3R-copper aluminum dioxide (+0.5% biaxial strain in the (10-10) plane) was studied in r²SCAN, where its strain normal to the (10-10) plane equals -0.264 %.
Within r²SCAN, LiSnAs (R-3m) (-2% biaxial strain in the (10-10) plane) is found to have a strain normal to the (10-10) plane of 1.192 %.
ZnK4Sb2 (R-3m, no. 166) (-1% biaxial strain in the (10-10) plane) was studied in r²SCAN, where its strain normal to the (10-10) plane equals 0.574 %.
AlInN2 (R3m, no. 160) (-0.8% biaxial strain in the (10-10) plane) was studied in r²SCAN, where its strain normal to the (10-10) plane equals 0.616 %.